First-principles data

ordered ScSi₀.₂₅Ge₀.₇₅ (space group Cm)
functional: r2SCAN meta-GGA
crystal density: 4.689 g/cc
average nearest-neighbor distance: 2.654 Å
lattice parameter along the a axis: 8.034 Å
cell length b: 7.479 Å
c-axis length: 5.406 Å
conventional unit-cell parameter β: 111.8 degrees